When rhombohedral BaTiO3 in R3m (+1.5% uniaxial strain along [0001]) is calculated with PBEsol, the mean transverse strain ε_trans is -0.176 %.
We ran PBEsol on MoP in P-6m2 (-0.8% uniaxial strain along [0001]) and found that its mean transverse strain ε_trans is 0.265 %.
When SnSiO4 in I-4 (-1.2% uniaxial strain along [001]) is calculated with r²SCAN, the mean transverse strain ε_trans is 0.469 %.
When hexagonal nickel antimonide (uniaxial strain ∥ [0001]: -3%) is calculated with PBEsol, the mean transverse strain ε_trans is 0.955 %.
When BaAlSiH in P3m1 (-1.6% uniaxial strain along [0001]) is calculated with PBEsol, the mean transverse strain ε_trans is 0.270 %.
We ran PBEsol on germanium carbide in R-3m, No. 166 (uniaxial strain ∥ [0001]: +2.4%) and found that its mean transverse strain ε_trans is -0.164 %.
We ran PBEsol on 2H-LiNbS2 in P63/mmc, No. 194 (uniaxial strain ∥ [0001]: -1.5%) and found that its mean transverse strain ε_trans is 0.257 %.
When ordered Sc0.5In0.5N in P-4m2, No. 115 (uniaxial strain ∥ [001]: +2.4%) is calculated with PBEsol, the mean transverse strain ε_trans is -0.940 %.
We ran PBEsol on AlB2P2As in I-4m2, No. 119 (uniaxial strain ∥ [001]: +1.5%) and found that its mean transverse strain ε_trans is -0.373 %.
When Ge2SiC in P-4m2 (-2% uniaxial strain along [001]) is calculated with r²SCAN, the mean transverse strain ε_trans is 0.549 %.
When AlBP2 in R3m (+1% uniaxial strain along [11-20]) is calculated with PBEsol, the mean transverse strain ε_trans is -0.185 %.
We ran PBEsol on D022 VAl3 in I4/mmm (-0.8% uniaxial strain along [110]) and found that its mean transverse strain ε_trans is 0.091 %.
When tetragonal strontium carbide (uniaxial strain ∥ [110]: +1%) is calculated with r²SCAN, the mean transverse strain ε_trans is -0.123 %.
When ordered In0.5Al0.5P in P-4m2, No. 115 (uniaxial strain ∥ [110]: -0.8%) is calculated with PBEsol, the mean transverse strain ε_trans is 0.285 %.
We ran PBEsol on BaAlGeH in P3m1 (+0.8% uniaxial strain along [0001]) and found that its mean transverse strain ε_trans is -0.140 %.